Calculated properties

KHg₂ intermetallic [Imma] by DFT-PBEsol -> energy of formation -0.3 eV/atom; vs measured: formation enthalpy -18.5 kcal/mol (orthorhombic, 298 K)
(010) ordered Sn₀.₅Ge₀.₅N surface [Ima2], 3.8 Å film by HSE06@PBE -> electron affinity 3.7 eV
(112̄0) Cu₂AsBr surface [P3m1], 8.9 Å film by RPBE -> work function 4.5 eV
TiCu intermetallic [Amm2], Zr incorporated on the Ti sublattice (site 3 of 3), 8.33% Zr by DFT (LDA) -> density of states within about 0.4 eV of the Fermi level 0.996 states/eV per atom
InAlN2 [P3m1] by hybrid DFT (HSE06) -> calculated widest gap near the Fermi level 1.364 eV, calculated gap between filled and empty levels 1.364 eV; vs measured: Al0.5In0.5N (alloy, wurtzite, P63mc): optical gap 2.56 eV (film, sputtered on sapphire, degenerate n-type 10^20-10^21 cm-3, Burstein-Moss shifted)
platinum palladium silicide (PtPdSi₂) [Pmn2₁], (100) facet, 7.1 Å film by AM05 -> density of states within about 0.2 eV of the Fermi level 0.378 states/eV per atom
(010) KCO₂ surface [Pbam], 11.1 Å film by DFT-PBE -> work function 3.9 eV
tetragonal YBa₂Cu₃O₆ [P4/mmm], C incorporated on the O sublattice (6-fold site), 16.7% C by DFT-PBE -> density of states within about 0.4 eV of the Fermi level 0.452 states/eV per atom
LaLuTaNbO₈ [P2] by TPSS -> mean electron mass 2.52 m_e
TiNbAl₆ intermetallic [C2/m], In incorporated on the Al sublattice (next to 8 Al, 1 Nb and 3 Ti), 1 in 18 by DFT (r2SCAN) -> density of states within about 0.4 eV of the Fermi level 0.303 states/eV per atom
gallium aluminum arsenide (Ga₂AlAs₃) [Imm2], (100) facet, 6.0 Å film by PBE+D3(BJ) -> calculated band gap 0.3 eV
HgZnTeSe [P3m1] by DFT-PBE (remark: doubtful) -> elastic constant C44 14.26 GPa, Poisson's ratio (Hill average) 0.341, longitudinal speed of sound in a polycrystal 3.021 km/s, transverse speed of sound in a polycrystal 1.483 km/s, elastic Debye temperature 159.6 K
chalcopyrite ZnGeP₂ by DFT (r2SCAN) -> lattice constant a 5.447 Å, lattice constant c 10.73 Å; vs measured: a = 5.465, c = 10.708 Å (chalcopyrite, single crystal)
(110) SC16 GaAs surface [Pa3̄], 7.3 Å film by DFT (r2SCAN) (remark: doubtful: the cells may differ in a second way, such as a distortion that only some of them made, so their differences needn't come from the stated change) -> electron affinity 4.1 eV; vs measured: GaAs (F-43m): electron affinity 4.07 eV (single crystal, (110) face, photoelectric threshold minus gap)
ZrTi2TaVN5 [Imm2] by SCAN (remark: doubtful: it includes the strain energy of another functional's geometry) -> energy of mixing from ZrTi2V2N5 and ZrTi2Ta2N5 in the Immm structure -47.31 meV/atom
C54-TiSi₂, Ga incorporated on the Si sublattice, 6.25% Ga by DFT-PBEsol -> density of states within about 0.4 eV of the Fermi level 0.395 states/eV per atom
niobium selenide (NbSe₂) [P6₃/mmc] by GFN1-xTB (tight binding) -> density of states within about 0.4 eV of the Fermi level 1.054 states/eV per atom
ordered Ge₀.₂Si₀.₈C [I4̄m2], neutral C interstitial, 50-atom cell, from the pure elements by PW91 (remark: doubtful: it includes the strain energy of another functional's geometry) -> defect formation energy 6.2 eV
gallium aluminum phosphide (Ga₂AlP₃) [P3m1] by PET-MAD-S 1.6 (machine-learned potential) -> volume 20 Å³/atom
HfSSe [C2/m], 2D slab, 5 layers by r²SCAN+D3(BJ) -> electron affinity 5.1 eV
Ba2HfO4 [I4/mmm], (001) surface, 6.8 Å film by HSE06@PBE -> calculated smallest direct gap 3.986 eV
tantalum vanadium oxide (TaVO₄) [Cmmm], (100) facet, 6.6 Å film by DFT-PBEsol -> density of states within about 0.2 eV of the Fermi level 0.311 states/eV per atom, spin polarisation near the Fermi level 42.40 %
CaAg intermetallic [Cmcm], (100) facet, 8.1 Å film by DFT (LDA) -> density of states within about 0.2 eV of the Fermi level 0.530 states/eV per atom
tungsten sulfide (WS₂), neutral W vacancy defect in a sheet, under +1.2% of biaxial strain in its plane, 36-atom cell, W-rich by DFT (r2SCAN) (remark: doubtful: it includes the strain energy of another functional's geometry) -> defect formation energy 6.8 eV
ScAg₂ intermetallic, (100)-oriented slab, about 7 Å thick, with Au for the outermost Ag by DFT-PBEsol -> work function 3.9 eV
Hf₂ZrSSe₅ [P3m1], Nb incorporated on the Hf sublattice (site 1 of 2), 1 in 14 by PBE+D3(BJ) -> net spin moment of the cell 1 μB, largest spin moment on one atom 0.339 μB
HfSnTeSSe₂ [P1] by DFT (r2SCAN) -> energy of mixing from HfSnS2Se2 and HfSnTe2Se2 in the C2 structure 3.304 meV/atom
scandium telluride (Sc₂Te₃), 2D slab by DFT-PBEsol -> electron affinity 4.8 eV
magnesium zinc oxide (Mg₂ZnO₃) [P3̄m1], (101̄0) facet, 10.4 Å film by DFT-PBE -> electron affinity 3.6 eV
HfZr₂TiNbN₅ [Imm2] by DFT-PBEsol -> energy of formation -1.8 eV/atom
Hf5Zr2N7 [C2/m], O substituting for N (site 3 of 4), 7.14% O by DFT-PBE -> density of states within about 0.4 eV of the Fermi level 0.320 states/eV per atom
Sn3SiGe2C2 [Cmm2] by DFT (r2SCAN) (remark: doubtful: the cell and its end members may not have kept one structure) -> energy of mixing from Sn3SiGe4 and Sn3SiC4 in the P-43m structure 278.7 meV/atom